DFT results

Calculations on S substituting for P in TaP (I41md) (1 in 18) with LDA (remark: doubtful: it includes the strain energy of another functional's geometry) yield a substitutional energy of -0.38 eV.

Calculations on the (100) surface of CaMgGa3 (I-4m2) (8.5 Å film) with r2SCAN+D4 yield an E$_{vac}$ − E$_F$ of 3.75 eV.

Calculations on the neutral Cu vacancy in AlCu$_3$ (P6$_3$/mmc, hexagonal) (24-atom host supercell) with r²SCAN yield a mean outward relaxation of the nearest neighbours around the defect of -0.020 Å and a largest host-atom relaxation distance of 0.077 Å.

Calculations on Nb$_4$TaSe$_2$S$_2$(001) (C2/m, monoclinic) (t$_{film}$ = 20.8 Å) with PET-OMat-S (machine-learned potential) yield a surface energy of 0.54 J m-2.

With PBEsol, we obtain for B-Ta$_2$O$_5$(001) (t$_{film}$ = 8.0 Å) a conduction band minimum below the vacuum level of 5.42 eV. As measured, Ta2O5 (phase not stated) has an electron affinity of 3.2 eV.

Calculations on a Se-for-Sb substitution in K$_4$Cu$_2$SbBi (Amm2, orthorhombic) (1 of 4 replaced) with PBEsol (remark: doubtful) yield a substitutional energy of -0.63 eV.

With r²SCAN, we obtain for the neutral Si vacancy (next to 3 Hf and 6 Pd) in PdHfSi (P31m, trigonal) (27-atom host supercell) a mean outward relaxation of the nearest neighbours around the defect of -0.061 Å and a largest host-atom relaxation distance of 0.254 Å.

With DSH+SOC, we obtain for neutral antisite Se on the Te sublattice in Pb$_4$SSe$_2$Te (R3m, rhombohedral) (32-atom host supercell) (remark: doubtful: the cells may differ in a second way, such as a distortion that only some of them made, so their differences needn't come from the stated change) a calculated largest energy gap near the Fermi level of 0.228 eV and a calculated E$_{gap}$ (HOMO-LUMO) of 0.228 eV.

Calculations on Zn$_4$Rh$_6$SrBa (P6/mmm, hexagonal) with r²SCAN yield a formation energy per atom of -0.36 eV/atom.

Calculations on K$_2$SBrCl$_5$ (I4mm, tetragonal) with PET-MAD-S 1.6+D3(BJ) (machine-learned potential) yield a formation energy per atom of -1.25 eV/atom.

With HSE06, we obtain for HC2N3 (Cmc21) a calculated largest energy gap near the Fermi level of 6.106 eV and a calculated E$_{gap}$ (HOMO-LUMO) of 6.106 eV.

With PBEsol, we obtain for a neutral Nb interstitial in TaNbC2 (P31m) (36-atom cell, from the pure elements) an E$_f$ of 0.14 eV.

Calculations on Sb substituting for Sn in antiperovskite Ca3SnO (Pm-3m) (1 in 8) with PBEsol (remark: doubtful) yield a net spin magnetisation per cell of 0.242 μB and a largest atomic spin magnetic moment of 0.005 μB.

With r²SCAN, we obtain for the neutral H interstitial in Zn$_2$PtY$_3$ (P$\bar{3}$m1, trigonal) (36-atom host supercell) a largest host-atom relaxation distance of 0.121 Å.

Calculations on Nb substituting for V in UV2O6 (P-31m) (25% Nb) with HSE06 (remark: doubtful) yield an average DOS within approximately ±0.4 eV of the Fermi level of 0.000 states/eV per atom.

Calculations on K2BC3N3 (Fdd2) with DD-r2SCANH (remark: doubtful) yield a calculated largest energy gap near the Fermi level of 5.195 eV.

With HISS, we obtain for AlHf$_2$Si$_2$(100) (Immm, orthorhombic) (t$_{film}$ = 7.7 Å) (remark: doubtful: it includes the strain energy of another functional's geometry) a surface energy of 1.93 J m-2.

Calculations on Rh substituting for Se (site 1 of 3) in HfSe3 (P21/m) (1 in 24) with rev-vdW-DF2 yield a calculated E$_{gap}$ (HOMO-LUMO) of 0.000 eV.

With HSE06, we obtain for CdMgSe$_2$ (Cm, monoclinic) a calculated largest energy gap near the Fermi level of 2.458 eV and a calculated E$_{gap}$ (HOMO-LUMO) of 2.458 eV.

Calculations on a (110) slab of MoTiGe$_4$ (≈8-Å-thick layer, indices in the ordered crystal's lattice basis) with PBEsol yield a lattice constant a of 4.924 Å, a b of 8.731 Å, a nearest-neighbor distance averaged over all atoms of 2.555 Å and a vertical height h between the lowest and highest atoms of 7.856 Å.

Calculations on SnPt$_2$U (P6$_3$/mmc, hexagonal) with PBEsol yield a lattice constant a of 4.129 Å and a unit-cell edge length c of 11.43 Å.

Calculations on a neutral Ca-on-Sr antisite (14-fold site) in Sr4CaAl9 (R-3m) (28-atom cell, from the pure elements) with r2SCAN+D3(BJ) yield an E$_f$ of -0.05 eV.

Calculations on the (001) surface of ferberite (FeWO4) (P2/c) (9.8 Å film) with HSE06 yield a largest atomic spin magnetic moment of 3.568 μB.

With HSE06, we obtain for the (110) surface of AuAg5 (P4/mmm) (8.2 Å film) (remark: doubtful) an average DOS within approximately ±0.2 eV of the Fermi level of 0.267 states/eV per atom.

With r2SCAN+D3(BJ), we obtain for TeAsCl (P3m1) a lattice constant a of 3.892 Å, a unit-cell edge length c of 6.114 Å, a density ρ of 4.928 g/cc, a nearest-neighbor distance averaged over all atoms of 2.764 Å and a mean layer spacing of 6.114 Å.

Calculations on Al$_3$AgY$_4$(110) (P4/mmm, tetragonal) (t$_{film}$ = 7.5 Å) with HSE06 (remark: doubtful: it includes the strain energy of another functional's geometry) yield a surface energy of 1.18 J m-2.

With MS2, we obtain for Ga$_2$CuInO$_4$(11$\bar{2}$0) (P$\bar{6}$m2, hexagonal) (t$_{film}$ = 4.5 Å) (remark: doubtful: it includes the strain energy of another functional's geometry) a surface energy of 1.39 J m-2.

Calculations on HfZr2TiS8 (C222) with HSE06 yield a density ρ of 3.997 g/cc, a nearest-neighbor distance averaged over all atoms of 2.456 Å, a lattice constant a of 7.040 Å, a b of 11.14 Å, a unit-cell edge length c of 7.045 Å and a mean S–neighbor distance (3 nearest neighbors) of 2.501 Å.

Calculations on the (010) surface of Ba2N2F (C2/c) (6.2 Å film) with r2SCAN+SOC yield an E$_{vac}$ − E$_F$ of 1.51 eV.

With HSE06, we obtain for GaIn$_4$As$_5$(100) (I$\bar{4}$m2, tetragonal) (t$_{film}$ = 4.2 Å) a surface energy of 0.44 J m-2.

Calculations on SnHgLi$_2$S$_3$Te (Cm, monoclinic) with HSE06 yield a calculated band gap E$_g$ of 1.86 eV.

Calculations on CuNi$_6$Pt (P4/mmm, tetragonal) with r²SCAN yield an average DOS within approximately ±0.4 eV of the Fermi level of 1.050 states/eV per atom, a spin polarisation near the Fermi level of -68.85 % and a largest atomic spin magnetic moment of 0.783 μB.